{"formula": "PbHgEu", "sg": "No. 186", "xc": "r2SCAN", "Vzz(Hg) [×10²¹ V/m²]": 8.25, "EFG asymmetry (Hg)": 0.03}
{"formula": "Au₂IrMg₃La₃", "sg": "No. 189", "xc": "r2SCAN", "Vzz(Ir) [×10²¹ V/m²]": -10.9, "EFG asymmetry (Ir)": 0.00, "Ir quadrupolar coupling constant CQ (absolute value) [MHz]": 214, "highest NQR transition frequency for Ir [MHz]": 107}
{"formula": "Ga₅AuCa", "sg": "No. 123", "xc": "r2SCAN", "Vzz(Au) [×10²¹ V/m²]": 2.51, "EFG asymmetry (Au)": 0.00}
{"formula": "Zn₂IrSc₃", "sg": "No. 65", "xc": "r2SCAN", "Vzz(Ir) [×10²¹ V/m²]": 7.16, "EFG asymmetry (Ir)": 0.77, "Ir quadrupolar coupling constant CQ (absolute value) [MHz]": 141, "highest NQR transition frequency for Ir [MHz]": 77.4}
{"formula": "La2Pt4AuGe3", "sg": "P-4m2", "xc": "r2SCAN", "Vzz(Au) [×10²¹ V/m²]": 11.3, "EFG asymmetry (Au)": 0.00}
{"formula": "Os₂Eu₃O₁₀", "sg": "No. 12", "xc": "r2SCAN", "Vzz(Os) [×10²¹ V/m²]": 28.0, "EFG asymmetry (Os)": 0.19, "Os quadrupolar coupling constant CQ (absolute value) [MHz]": 582, "highest NQR transition frequency for Os [MHz]": 293}
{"formula": "ZnPtNb₂", "sg": "No. 47", "xc": "r2SCAN", "Vzz(Pt) [×10²¹ V/m²]": -12.7, "EFG asymmetry (Pt)": 0.76}
{"formula": "Sr3Au2In7", "sg": "R-3m", "xc": "r2SCAN", "Vzz(Au) [×10²¹ V/m²]": -10.2, "EFG asymmetry (Au)": 0.00, "Au quadrupolar coupling constant CQ (absolute value) [MHz]": 135, "highest NQR transition frequency for Au [MHz]": 67.5}
{"formula": "Au₂RhBa₄", "sg": "No. 12", "xc": "r2SCAN", "Vzz(Rh) [×10²¹ V/m²]": 3.24, "EFG asymmetry (Rh)": 1, "Vzz(Au) [×10²¹ V/m²]": -3.74, "EFG asymmetry (Au)": 0.46, "Au quadrupolar coupling constant CQ (absolute value) [MHz]": 49.5, "highest NQR transition frequency for Au [MHz]": 25.6}
{"formula": "HgBa₂Sb₂", "sg": "No. 36", "xc": "r2SCAN+rVV10", "Vzz(Hg) [×10²¹ V/m²]": -9.94, "EFG asymmetry (Hg)": 0.79, "Hg quadrupolar coupling constant CQ (absolute value) [MHz]": 93.0, "highest NQR transition frequency for Hg [MHz]": 51.1}
{"formula": "Sn₄AuPt₃Ca₂", "sg": "No. 115", "xc": "r2SCAN", "Vzz(Au) [×10²¹ V/m²]": 2.59, "EFG asymmetry (Au)": 0.00}
{"formula": "IrTlKF₆", "sg": "No. 163", "xc": "r2SCAN", "Vzz(Ir) [×10²¹ V/m²]": -45.2, "EFG asymmetry (Ir)": 0.07, "Ir quadrupolar coupling constant CQ (absolute value) [MHz]": 892, "highest NQR transition frequency for Ir [MHz]": 446}
{"formula": "BiAu₂Ag", "sg": "No. 123", "xc": "r2SCAN", "Vzz(Au) [×10²¹ V/m²]": -4.66, "EFG asymmetry (Au)": 0.54, "Au quadrupolar coupling constant CQ (absolute value) [MHz]": 61.6, "highest NQR transition frequency for Au [MHz]": 32.3}
{"formula": "IrSrBaGe", "sg": "No. 160", "xc": "r2SCAN+rVV10", "Vzz(Ir) [×10²¹ V/m²]": 29.0, "EFG asymmetry (Ir)": 0.00, "Ir quadrupolar coupling constant CQ (absolute value) [MHz]": 573, "highest NQR transition frequency for Ir [MHz]": 286}
{"formula": "V12Rh3Pt", "sg": "Pmmm", "xc": "r2SCAN", "Vzz(Pt) [×10²¹ V/m²]": -0.27, "EFG asymmetry (Pt)": 0.65}
{"formula": "AgAuZn6", "sg": "R-3", "xc": "r2SCAN", "Vzz(Au) [×10²¹ V/m²]": 15.1, "EFG asymmetry (Au)": 0.01, "Au quadrupolar coupling constant CQ (absolute value) [MHz]": 200, "highest NQR transition frequency for Au [MHz]": 100}